Si2CGe [P-4m2], -3% axial strain in the [100] direction
functional: DFT (PBE)
average DOS within approximately ±0.2 eV of the Fermi level: 0.176 states/eV per atom
average vF: 7.031 10⁵ m/s
longitudinal stress in uniaxial tension (+) or compression (−): -1.571 GPa

TlBiSe2 [R-3m], +1% equibiaxial strain in (0001)
functional: revPBE
volume: 32.3 Å3/atom